DFT results

1. Ge2PbSn (Pmc21), +0.8% equibiaxial strain in (001): HSE06 mean atomic volume 30.6 Å³ per atom